At the HSEsol level, CdTl4F6 [I4/mmm, no. 139] shows an E_f of -1.9 eV atom⁻¹.
According to r²SCAN+rVV10, BeMg3Se4 [P-43m, no. 215] has an E_f of -1.3 eV atom⁻¹.
At the r²SCAN+rVV10 level, CuTlTe [Pnma, no. 62] shows an E_f of -0.2 eV atom⁻¹.
At the r²SCAN level, Ba2Be2O7B2 [P312, no. 149] shows an E_f of -3.0 eV atom⁻¹.
At the r²SCAN+U level, LiVO2 [P3m1] shows an E_f of -2.4 eV atom⁻¹.
According to r²SCAN, LuLaF6 [C2/m, no. 12] has an E_f of -4.4 eV atom⁻¹.
At the r²SCAN+rVV10 level, BaP3 [C2/m, no. 12] shows an E_f of -0.8 eV atom⁻¹.
At the r²SCAN level, Mo2LuCsO8 [Pccm, no. 49] shows an E_f of -2.6 eV atom⁻¹.
According to r²SCANh, LaBiOSe2 [P4/nmm] has an E_f of -1.9 eV atom⁻¹.
According to r²SCAN+rVV10, TaHf3As2Te3 [R3m, no. 160] has an E_f of -0.8 eV atom⁻¹.
According to GGA-PBE, Zr4CuSe4 [P-43m, no. 215] has an E_f of -0.8 eV atom⁻¹.
At the r²SCAN level, LuNa3Sb2 [I-42d, no. 122] shows an E_f of -0.7 eV atom⁻¹.
At the GGA-PBE level, CrHfB4 [Cmmm, no. 65] shows an E_f of -0.7 eV atom⁻¹.
At the GGA-PBE level, PbPt2La5 [I4/mcm, no. 140] shows an E_f of -0.8 eV atom⁻¹.
According to r²SCAN, FeKSe2 [P2_1/c, no. 14] has an E_f of -0.9 eV atom⁻¹.
According to optB86b-vdW, TlF [P2_13, no. 198] has an E_f of -1.8 eV atom⁻¹. When TlF (Pbcm) is measured, the formation enthalpy is -324.6 kJ/mol (298 K).
At the HSEsol level, MoCuCsSe4 [I-4, no. 82] shows an E_f of -0.7 eV atom⁻¹.
At the GGA-PBE level, Zr4Nb5Ga [P4mm] shows an E_f of -0.1 eV atom⁻¹.
According to GGA-PBEsol, SnGaPd4Ba2 [Pmm2, no. 25] has an E_f of -0.7 eV atom⁻¹.
According to HSE, MgCN2 [P6_3/mmc, no. 194] has an E_f of -0.6 eV atom⁻¹. Experimentally, MgCN2 (R-3m) has a formation enthalpy of -252.3 kJ/mol, or -0.6537 eV/atom.
At the GGA-PBE level, β-NiZrH [Cmcm, no. 63] shows an E_f of -0.5 eV atom⁻¹.
According to r²SCAN, defect chalcopyrite Ga2HgSe4 has an E_f of -0.6 eV atom⁻¹.
According to r²SCAN, V2CuO6 [I4_122, no. 98] has an E_f of -2.0 eV atom⁻¹.
At the r²SCAN level, NaC4N3 [Pmmn, no. 59] shows an E_f of 0.1 eV atom⁻¹.